Computed values

TiTaN2 (titanium tantalum nitride) (P-6m2)
functional: PBEsol
electronic density of states near the Fermi level (within about 0.2 eV): 0.438 states/eV per atom
Fermi-surface average of vF: 3.926 10⁵ m/s
VRH shear modulus G: 180.4 GPa
E_VRH: 456.6 GPa
elastic stiffness c11: 616.3 GPa
elastic stiffness c12: 189.5 GPa